Calculated properties

| Crystal | Space group | Theory | Average nearest-neighbor distance around Nb (CN = 6) [Å] |
|---|---|---|---|
| NbSbO5 | Cc | PBE | 2.026 |